Crystal, Symmetry, Case, Theory, Remark, Result, experimental value
Ge2O6Sn, C222, -, MACE-MPA-0 (machine-learned potential), -, lowest zone-center optical phonon frequency (negative if imaginary) -99.21 cm^-1, -
NiAs2, C2/c, "+3% uniaxial strain along [001], other dimensions held", r2SCANh, "doubtful: the step to a band edge, which was taken from another method's bands, may not hold here", computed bandgap 0.99 eV, "unstrained NiAs2 (β, rammelsbergite, marcasite type, Pnnm): band gap = 0.05 eV (ceramic, thermal gap, approximate, from data at 400-500 K, resistivity vs temperature)"
ordered Na0.5Li0.5Se, P63/mmc, -, SevenNet-l3i5 (machine-learned potential), -, atomic volume 22.8 Å^3/atom, -
Al5C3N, P63mc, -, PBEsol+D3(BJ), doubtful: it includes the strain energy of another functional's geometry, ΔHf -0.37 eV/atom, -
K2NiF4-type Ca2O4Si, -, biaxially strained by +2% in the (110) plane, DFT-PBEsol, -, conduction-band effective mass 0.62 m₀, -
ordered W0.75Mo0.25O3, Amm2, -2.4% strain applied along the [010] axis, DFT-PBE, -, atomic volume 14.3 Å^3/atom, -
F2HfN2Sn, P-4m2, -, DFT-PBEsol, -, lowest zone-center optical phonon frequency (negative if imaginary) 88.12 cm^-1; mean high-frequency relative permittivity 6.172; polarization-averaged long-wavelength refractive index 2.484, -
V2WTa, Fm-3m, -, DFT-PBE, -, ΔHf -0.01 eV/atom, -
ordered GeS0.5Se1.5, C2, -, PET-MAD-S 1.6 (machine-learned potential), -, bulk modulus 22 GPa, -
KBiO2, R-3m, on the lattice of RbBiO2, DFT-PBEsol, -, mean nearest-neighbour distance 2.551 Å; avg. NN distance at the K site (6 neighbors) 2.854 Å, -
Ag2AsIPb, P3m1, -, DFT-PBE, -, "second-order elastic constant C13 21.40 GPa; second-order elastic constant C33 42.70 GPa; second-order elastic constant C44 9.19 GPa; isotropic Poisson ratio (VRH) 0.338; polycrystalline longitudinal sound velocity 2.546 km s⁻¹; speed of sound (shear waves, polycrystal) 1.258 km s⁻¹", -
VTaC2, P-6, at 5 GPa, PET-MAD-S 1.6 (machine-learned potential), -, atomic volume 10.7 Å^3/atom, -
intermetallic MnFePt6, P4/mmm, -, SevenNet-l3i5 (machine-learned potential), -, ΔHf -0.22 eV/atom, -
lithium manganese cobalt oxide (Li7Mn4CoO12), C2, biaxially strained by +1% in the (001) plane, DFT-PBEsol, not the ground state, "maximum local spin moment 3.485 μ_B; total energy per atom referenced to zero strain 1.423 meV per atom; average in-plane normal stress (+ tensile, − compressive) 3.114 GPa", -
AlBN2, Pmm2, -, r2SCAN+rVV10, -, length of lattice vector a 2.752 Å; b 6.291 Å; length of lattice vector c 4.988 Å; density 2.531 g cm⁻³; mean nearest-neighbour distance 1.532 Å; shortest N–neighbor distance in the first coordination shell 1.411 Å, -
GeO6Si2, C2, -1.6% strain applied along the [001] axis, DFT-PBE, -, total energy per atom referenced to zero strain 1.099 meV per atom; uniaxial stress (tension positive) -1.373 GPa, -
Sb2SnTe4, -, nanosheet, HSE03, -, computed smallest direct gap 0.866 eV, -
O13Pb4Sb2Zr2, Imm2, -3.6% strain applied along the [100] axis, DFT (r2SCAN), -, length of lattice vector a 7.273 Å; b 7.625 Å; length of lattice vector c 10.86 Å; density 8.068 g cm⁻³; mean nearest-neighbour distance 2.074 Å; shortest O–neighbor distance in the first coordination shell 1.957 Å, -
LiMn2N2F2, Cm, +1% biaxial strain in the (001) plane, DFT-PBE, not the ground state, length of lattice vector a 9.890 Å; b 6.245 Å; length of lattice vector c 6.596 Å; density 3.678 g cm⁻³; mean nearest-neighbour distance 1.888 Å; shortest N–neighbor distance in the first coordination shell 1.790 Å, -
ordered Sn0.125Ge0.625Si0.25, P3m1, "P3m1 site ordering, fraction of unlike pairs = 20%", DFT (r2SCAN), -, density of states within about 0.4 eV of the Fermi energy 0.070 states/eV per atom, -
ordered SrZr0.5Ti0.5O3, I4/m, biaxially strained by +1.5% in the (100) plane, PET-MAD-S 1.6 (machine-learned potential), -, "total energy per atom referenced to zero strain 5.843 meV per atom; average in-plane normal stress (+ tensile, − compressive) 4.690 GPa", -
lithium aluminum telluride (LiAlTe2), R-3m, -, DFT-PBEsol, doubtful: the gap is so narrow that the bands may be crossed or inverted, computed bandgap 0.10 eV, -
ordered GaP0.5As0.5, P-4m2, using the In2PAs cell parameters, DFT-PBE, doubtful, Hill shear modulus 28.66 GPa; Hill-averaged Young's modulus 55.80 GPa; second-order elastic constant C11 57.66 GPa; second-order elastic constant C12 -4.68 GPa; second-order elastic constant C13 -0.04 GPa; second-order elastic constant C33 53.21 GPa, -
Mo2S4SeTeW, -, nanosheet, MS2, doubtful, VBM depth below vacuum 5.38 eV, -
thallium gallium fluoride (TlGaF4), I-4m2, -, HSE06@PBE, -, computed bandgap 5.49 eV, -
PtNiGe, Pm, -, MS2, doubtful: it includes the strain energy of another functional's geometry, ΔHf -0.30 eV/atom, -
ordered Ba0.5Ca0.5ZrO3, Pmm2, -, SevenNet-l3i5 (machine-learned potential), -, ΔHf -3.18 eV/atom, -
intermetallic YSc, P-6m2, biaxially strained by +1.2% in the (0001) plane, PET-MAD-S 1.6 (machine-learned potential), -, "total energy per atom referenced to zero strain 2.346 meV per atom; average in-plane normal stress (+ tensile, − compressive) 1.056 GPa", -
silver cobalt oxide (Ag5CoO4), Pmn21, -, PBE+U, -, length of lattice vector a 9.491 Å; b 5.707 Å; length of lattice vector c 5.764 Å, -
ordered ZnSn0.5Si0.5O3, R3, biaxially strained by +1% in the (11-20) plane, DFT (r2SCAN), -, length of lattice vector c 13.39 Å; density 6.230 g cm⁻³; mean nearest-neighbour distance 1.867 Å; shortest Sn–neighbor distance in the first coordination shell 2.035 Å; longest center-to-vertex distance in the Sn coordination polyhedron 2.128 Å; strain along the (11-20) plane normal -0.778 %, -
silver chromium molybdenum oxide (AgCrMo2O8), C2/c, -, DFT (r2SCAN), -, maximum local spin moment 2.810 μ_B, -
VHfCN, P4/mmm, -2% biaxial strain in the (001) plane, DFT-PBE, -, length of lattice vector a 3.094 Å; length of lattice vector c 4.346 Å; density 10.20 g cm⁻³; mean nearest-neighbour distance 2.173 Å; shortest C–neighbor distance in the first coordination shell 2.173 Å; longest center-to-vertex distance in the C coordination polyhedron 2.188 Å, -